Simulation summary

According to r²SCAN-D4//ωB97X-D3(BJ), the gas-phase dissociative electron attachment e⁻ + Ir(CO)(CNMe) → Ir(CO) + CNMe⁻ (as loosely held pieces) (CNMe: methyl isocyanide) (remark: not checked against measurements) has a thermochemical threshold energy at 0 K of 2.61 eV.

At the PBEsol ΔSCF on r²SCAN geometries level, an O atom (bonded to 1 Ti at 1.96 Å and 2 Hf at 2.02 to 2.04 Å; 0.1 Å from the defect's centre; 1.9 Å into the monoclinic HfO2(010) from the electrode's outer plane) at an O vacancy (2.0 Å into the monoclinic HfO2(010) from the electrode's outer plane) in a stack of MIM structure with a monoclinic HfO2(010) dielectric, TiN(001) electrodes and 3.7 × 10¹⁴ cm⁻² of excess O (remark: atoms' shifts narrowly missed their lab check; one small model of the interface; includes a wider rearrangement of the stack; atoms move off their sites; the defect has rebonded away from its first site) shows a core-level O 1s binding-energy shift (relative to the same atom without the defect) of -0.46 eV, an initial-state part of the O 1s shift (relative to the same atom without the defect) of -0.16 eV and a final-state (screening) part of the O 1s shift (relative to the same atom without the defect) of -0.30 eV.

At the r²SCAN+rVV10 level, the reaction O-H* + MoO2Cl2 → O-MoO2Cl* + HCl at a full inhibitor layer of (dimethylamino)trimethylsilane (bound by SiMe3(NMe2) + H* → SiC3H9* + C2H7N; 2.7 per nm²), less one molecule per cell, on amorphous WO3 with 4.1 OH per nm² (a model of tungsten's native oxide) (1.46 nm² cell) (remark: not checked against measurements; one patch of a glass that a learned potential made) shows a transition-state energy (relative to the separated reactants) of 0.58 eV, an activation barrier (from the adsorbed state) of 1.33 eV, a shift of the transition-state energy by the inhibitor (inhibited less uninhibited surface, each at its best site) of 0.87 eV, a reaction energy (from the separated reactants to the adsorbed products) of 0.30 eV and a reaction energy (from the separated reactants to the separated products) of 0.64 eV.

According to B3LYP-D4/C-PCM, the intermediate in the aqueous oxidation of the Si-H bond of Si(GeH3)F2-H (a cluster model of SiGe) by peracetic acid (3 further explicit waters, etchant at 1 mol/L, multistep oxidation; at this point: adduct) has a Si-H distance (bond to the leaving group) of 1.484 Å, a Si-O distance (new bond) of 1.879 Å and an angle between the new bond and the bond to the leaving group of 81 degrees.

According to r²SCAN+rVV10, HfCl4 adsorbed on a full inhibitor layer of benzenethiol (bound by PhSH → C6H5S* + ½ H2; 5.4 per nm²) on clean (111) facet of Cu (lateral cell area: 1.48 nm²) has a shortest distance from the molecule's Hf to an inhibitor's H of 3.36 Å, a height of the precursor's Hf above the undisturbed layer's top heavy atom of 3.6 Å and a net Bader charge of the adsorbed molecule of 0.00 e.

According to r²SCAN + T-matrix and Boltzmann transport, a substitutional N impurity at the O site in bixbyite indium(III) oxide (neutral charge state, 1 unpaired electron, defect concentration 1 × 10²⁰ cm⁻³) (remark: this method missed its lab check; leaves out scattering by the defect's spin or reorientation) has a reduction of the lattice thermal conductivity at 300 K of 5.9 % and an added thermal resistivity at 300 K of 4.7 m K/kW.

According to optB88-vdW//rev-vdW-DF2, the reaction AlF2I* → AlFI* + F* on Al/Ni-terminated NiAl(110) (remark: this method puts whole depositions too far uphill; a bond is so stretched that an adsorbate may be little more than its pieces) has a reaction energy (each species adsorbed separately) of 0.68 eV.

According to rev-vdW-DF2, Ti(NMe2)4 adsorbed on bare cubic TaN(100), distorted (molecular adsorbate, areal density 0.65 nm⁻²) (remark: partly dissociated, with a bond stretched by over 18%; the thin slab distorts; the surface is metastable, as it has a lower form) has a shortest bond from adsorbate Ti to surface N of 2.01 Å.

At the r²SCAN molecular dynamics level, one impact of a neutral 8 eV He atom on W(100) without adsorbates (incidence: normal, impact parameters: 1.46 Å and 1.59 Å (two first-layer W atoms), slab temperature: 0 K, depth origin: topmost host atom, positive downward) (remark: one trajectory, not a mean) shows a distance from the projectile to its nearest atom (at 24.5 fs) of 1.49 Å, a distance from the projectile to its nearest atom (at 28 fs) of 1.60 Å, a distance from the projectile to its nearest atom (at 37.1 fs) of 1.82 Å, a distance from the projectile to its nearest atom (at 44.4 fs) of 2.28 Å, a distance from the projectile to its nearest atom (at 47.9 fs) of 2.74 Å and a distance from the projectile to its nearest atom (at 54.9 fs) of 3.83 Å.

According to transition-state theory on r²SCAN-D4//PBE0-D3(BJ), the gas-phase reaction Ga(NEtMe)3 + HF → GaF(NEtMe)2 + HNEtMe (remark: not checked against measurements; the reactants first form a complex; the barrier from the reactants' complex may be much higher) has a log10 of the rate per molecule in s⁻¹ under 100 Pa of the co-reactant (400 °C) of 6.5.

According to DFT (r2SCAN), a substitutional Fe impurity at the Zr site in m-zirconium dioxide (most stable geometry for each charge state) (remark: the spin is unsure; not checked against measurements) has a transition level above valence band (0/-1) of 0.69 eV, a pressure coefficient of the transition level's height above the valence band (0/-1) of 8 meV/GPa and a pressure coefficient of the transition level's depth below the conduction band (0/-1) of -7 meV/GPa.

At the DFT (LDA) level, rock salt AlN (stress-free) (remark: the same calculation in r2SCAN+rVV10 missed its lab check) shows an energy relative to the wurtzite phase of 194.0 meV per formula unit.

At the RPBE on r²SCAN geometries level, a substitutional Ag impurity at the Ni site in orthorhombic nickel monosilicide in Pnma (remark: not checked against measurements) shows a solution energy (against bulk Ag and bulk Ni) of 2.43 eV.

According to transition-state theory on HSE06-D3(BJ)//r²SCAN+rVV10, the reaction [C2H2N3]* + Ru(tmm)(CO)3 → [C2H2N3]Ru(tmm)(CO)2* + CO (Ru(tmm)(CO)3 = tricarbonyl(trimethylenemethane)ruthenium) at a full inhibitor layer of 1,2,4-triazole (bound by triazole + NH2* → C2H2N3* + NH3; 3.4 per nm²), less one molecule per cell, on amorphous Si3N4 film surface with NH2 and NH site densities of 4.3 and 4.3 nm⁻², respectively (1.16 nm² surface unit cell, gas-phase pressure of 10 Pa) (remark: not checked against measurements; from a constrained structure, not a true saddle; its edge-sharing tetrahedra may be unusually reactive; one patch of a glass that a learned potential made; the slab has a lower form; with estimated vibrations) has a Arrhenius activation energy of the reaction from the adsorbed state (250 °C) of 1.12 eV, a log10 of the rate constant of the reaction from the adsorbed state in s⁻¹ (250 °C) of 2.7, a log10 of the reverse rate constant in s⁻¹ (250 °C) of 10.5 and a log10 of the reaction probability per collision (250 °C) of -8.2.

At the CCSD(T)//ωB97X-D3(BJ) level, the gas-phase DEA pathway of CF3CH2CH3 with CF3⁻ as the ionic fragment and C2H5 as the neutral fragment (parent molecule: 1,1,1-trifluoropropane) (remark: not checked against measurements) shows a thermochemical threshold energy at 0 K of 2.58 eV.

At the PW6B95-D3(BJ)//ωB97X-D3(BJ) level, the gas-phase silylation Ru(EtCp)2 + SiH4 → Ru(EtCp)(SiH3) + EtCpH (EtCpH: 1-ethylcyclopentadiene) (remark: not checked against measurements) shows a transition-state enthalpy at 298 K (relative to the separated reactants, singlet path, step 1 of 2) of 139.7 kJ/mol.

At the PBEsol on r²SCAN+rVV10 geometries level, an unsupported slab model of β-Ga2O3(010) built from 10 cation layers of the C2/m crystal (Miller indices referred to a 12.2 × 3.0 × 5.8 Å cell, 3 HF adsorbed per 69 Å² surface cell on each side) (remark: not checked against measurements; sensitive to the arrangement of H) shows a magnitude of the difference between its faces' vacuum levels of 0.00 eV.

At the rev-vdW-DF2 level, CH2CC adsorbed on Co/Si-terminated CoSi(100) (remark: this method missed its lab check) shows a formation energy (against CH4(g) and H2(g)) of 4.28 eV.

According to DD-PBE0 on HSE06 geometries, the Ga–vacancy pair in diamond cubic silicon in Fd-3m (charge -1, spin 1, about C3v symmetry, nucleus: Ga with 3 Si at 2.39 Å, part of the defect, 3.73 Å from the atom with the most spin) has a net spin on the atom (in its Voronoi cell) of -0.004 electrons.

At the DFT (r2SCAN) level, InGaZnO4 (R3m) with Al on 11.1% of the Ga sites (1.4×10²¹ cm⁻³) (crystal with Ga and Zn in separate layers, periodic array of neutral dopants, at the undoped r2SCAN lattice, site symmetry m) (remark: not checked against measurements; the cell's shape limits the site symmetry) shows a mean nearest-neighbor distance of Al of 1.868 Å, a shortest nearest-neighbor distance of Al of 1.840 Å, a longest nearest-neighbor distance of Al of 1.916 Å, a displacement of Al from the lattice site of 0.01 Å and a mean nearest-neighbor distance of the replaced atom in the undoped host of 1.932 Å.

At the ωB97M-V//ωB97X-D3(BJ) level, the gas-phase reaction e + GeOBr2 → GeOBr + Br⁺ + 2e (remark: not checked against measurements) shows a thermochemical threshold energy at 0 K of 14.31 eV.

According to vdW-DF2, SiH2(NMe2)2 adsorbed on bare Mo(110) (molecular adsorbate, areal density 0.89 nm⁻²) has a shortest bond from adsorbate Si to surface Mo of 2.62 Å.

At the HSE06 on r²SCAN geometries level, an O atom (neighbours Zn at 1.98 Å (which has 4 O), Zn at 2.02 Å (4 O), In at 2.18 Å (6 O), In at 2.23 Å (6 O); 3.78 Å from the defect) at an O vacancy holding one H (charge +1; as H on metal; the missing O was bonded to 4 Zn; nearest metals Zn at 1.9 Å, Zn at 2.0 Å, Zn at 2.0 Å, Zn at 2.8 Å and Zn at 3.1 Å) in amorphous In-Zn-O with In:Zn = 1:5 (remark: such values missed their lab check; a learned potential made the glass) shows a quadrupole coupling C_Q of ¹⁷O of -3.35 MHz and a field-gradient asymmetry η of 0.28.

At the hybrid DFT (HSE06) level, w-Zn0.67Mg0.33O with 12.5% La and 6.25% compensating vacancies on the cation sublattice (cell and ions relaxed to zero stress, one Zn23Mg16La6O48 SQS cell, single ferroelectric domain) (remark: not checked against measurements) shows a piezoelectric constant e33 of 1.18 C/m², a piezoelectric constant e31 of -0.39 C/m², a piezoelectric constant e15 of -0.34 C/m² and a piezoelectric constant e31,f of a clamped film of -0.94 C/m².